Calculated properties

DFT (r2SCAN) gives the Hf_Zr defect in rhombohedral IrTi₃Zr₂ [R3̄m, rhombohedral] (substitution level 1/8) a substitution energy E_sub of 0.1 eV.
PBEsol+DMFT predicts that the (001) orthorhombic NiRuSi surface [Pnma, orthorhombic] (t_film = 10.4 Å) has a largest paramagnetic-state d-shell local moment at long times of 0.314 μ_B, a largest equal-time local magnetic moment of any d shell of 1.497 μ_B and a mass enhancement m*/m of 1.446.
DFT (r2SCAN) gives the (100) orthorhombic Hg₂Cd₂MgS₅ surface [Imm2, orthorhombic] (t_film = 8.2 Å) a surface formation energy of 0.4 J/m^2.
r2SCAN+D3(BJ) predicts that BeAg2SnS4 [I-4] (remark: doubtful) has a harmonic mean of the directional hole effective masses of 0.651 m_e.
DFT (r2SCAN) gives the neutral Va_Sr defect in rhombohedral Ca₂SrTeO₆ [R3̄, rhombohedral] (supercell size: 40 atoms) a computed maximum bandgap in the neighbourhood of the Fermi energy of 3.876 eV and a computed HOMO-LUMO energy gap ΔEHL of 0.032 eV.
DFT (LDA) predicts that Hg substituting for Cd in Cu2CdSnS4 [Pmn21] (1 in 4) (remark: doubtful: it includes the strain energy of another functional's geometry) has a substitution energy E_sub of 0.7 eV.
r2SCAN+D4 predicts that the neutral Va_Fr defect in cubic InAgFr₂Cl₆ [Fm3̄m, cubic] (supercell size: 40 atoms) (remark: doubtful) has a total spin magnetic moment of the cell of 1 μ_B.
DFT (PBEsol) predicts that the (110) monoclinic Ni₅As surface [C2/m, monoclinic] (t_film = 4.1 Å) has an electronic DOS in a window of about ±0.2 eV centered on the Fermi energy of 1.972 states/eV per atom.
hybrid DFT (HSE06) predicts that monoclinic Bi₂Sr₂O₄BrCl [Pm, monoclinic] has a density of 5.630 g/cc, an average nearest-neighbor distance ⟨dNN⟩ of 2.362 angstrom, a unit-cell edge length a of 7.003 angstrom, a unit-cell edge length b of 4.253 angstrom, a lattice parameter c of 7.916 angstrom and a lattice angle β of the conventional cell of 104.9 degrees.
DFT (r2SCAN) gives the Li_Ga defect in cubic GaIrV₆ [Pm3̄, cubic] (substitution level 1/4) an electronic DOS in a window of about ±0.4 eV centered on the Fermi energy of 0.874 states/eV per atom.
DFT (r2SCAN) gives rhombohedral Al₅GaSb₆ [R3, rhombohedral] a unit-cell edge length a of 7.531 angstrom and a lattice parameter c of 21.51 angstrom.
DFT (r2SCAN) gives a free-standing 2D crystal of Sn₄Se₃S₅ an average nearest-neighbor distance ⟨dNN⟩ of 2.612 angstrom, a z_max − z_min of the atomic positions of 3.230 angstrom, a unit-cell edge length a of 7.466 angstrom, a unit-cell edge length b of 12.92 angstrom, a S–neighbour distance averaged over the 3 closest atoms of 2.589 angstrom and a Se–neighbour distance averaged over the 3 closest atoms of 2.694 angstrom.
DFT (PBEsol) predicts that tetragonal NiCrN₂ [I4̄2d, tetragonal] (remark: doubtful) has a unit-cell edge length a of 4.280 angstrom, a lattice parameter c of 8.578 angstrom, a density of 5.862 g/cc, an average nearest-neighbor distance ⟨dNN⟩ of 1.829 angstrom and a closest atom–atom distance of 1.802 angstrom.
DFT (r2SCAN) predicts that the (100) tetragonal ScGeSe surface [P4/nmm, tetragonal] (t_film = 9.2 Å) has an electronic DOS in a window of about ±0.2 eV centered on the Fermi energy of 0.397 states/eV per atom.
AM05 gives the neutral K_La defect in orthorhombic Ti₂LaKO₆ [Imm2, orthorhombic] (supercell size: 40 atoms) (remark: doubtful) a total spin magnetic moment of the cell of 0.229 μ_B and a largest local magnetic moment (spin contribution) of 0.015 μ_B.
optB86b-vdW+U gives EuCoRuSi2 [I-4m2] (remark: doubtful: it includes the strain energy of another functional's geometry) a formation energy referenced to the I4/mmm phases of EuRu₂Si₂ and EuCo₂Si₂ of 1.808 meV atom⁻¹.